rev-vdW-DF2 predicts that ZrSSe (P21/m) has a ΔE relative to P3m1 of 2.34 meV/atom.